Simulation summary

When Nb4SnC2Te (P-6m2) is calculated with r²SCAN, the width of hyperbolic range is 0.00 eV and the mean interband ε2 from 800 to 2500 nm is 38.

When rhombohedral Ba2Cu5Zn12 (R-3m) is calculated with r²SCAN, the width of hyperbolic range is 0.00 eV and the mean interband ε2 from 800 to 2500 nm is 66.

We ran r²SCAN on orthorhombic MgNiIn4 (Cmcm) and found that its width of hyperbolic range is 0.00 eV and its mean interband ε2 from 800 to 2500 nm is 63.

When monoclinic Sr3Ni4Al2 (C2/m) is calculated with r²SCAN, the width of hyperbolic range is 0.00 eV and the mean interband ε2 from 800 to 2500 nm is 29.

When orthorhombic YScNi2 (Amm2) is calculated with r²SCAN, the width of hyperbolic range is 0.00 eV and the mean interband ε2 from 800 to 2500 nm is 35.

When trigonal Rh2AgB (P-3m1) is calculated with r²SCAN, the width of hyperbolic range is 0.00 eV and the mean interband ε2 from 800 to 2500 nm is 28.

We ran r²SCAN on hexagonal ScCo2 (P63/mmc) and found that its width of hyperbolic range is 0.00 eV and its mean interband ε2 from 800 to 2500 nm is 47.

We ran r²SCAN on monoclinic Nb5V2Mo4 (C2/m) and found that its width of hyperbolic range is 0.00 eV and its mean interband ε2 from 800 to 2500 nm is 44.

When trigonal NaCu4S4 (P-3m1) is calculated with r²SCAN, the width of hyperbolic range is 0.69 eV and the mean interband ε2 from 800 to 2500 nm is 2.5.

We ran r²SCAN on orthorhombic Sc2Zn5Al (Amm2) and found that its width of hyperbolic range is 0.00 eV and its mean interband ε2 from 800 to 2500 nm is 40.

We ran r²SCAN on Y4CNSe2 (P2/m) and found that its width of hyperbolic range is 0.25 eV and its mean interband ε2 from 800 to 2500 nm is 0.23.

We ran r²SCAN on ScHfZn6 (Amm2) and found that its width of hyperbolic range is 0.00 eV and its mean interband ε2 from 800 to 2500 nm is 36.

When orthorhombic LaMg2Ga (Cmcm) is calculated with r²SCAN, the width of hyperbolic range is 0.00 eV and the mean interband ε2 from 800 to 2500 nm is 37.

We ran r²SCAN on tetragonal Ba5Mg4Zn4 (I4/m) and found that its width of hyperbolic range is 0.00 eV and its mean interband ε2 from 800 to 2500 nm is 39.

We ran r²SCAN on tetragonal Y3RuAg2 (P4/mmm) and found that its width of hyperbolic range is 0.00 eV and its mean interband ε2 from 800 to 2500 nm is 26.

When monoclinic Ca8Ir2Ga (C2/m) is calculated with r²SCAN, the width of hyperbolic range is 0.00 eV and the mean interband ε2 from 800 to 2500 nm is 26.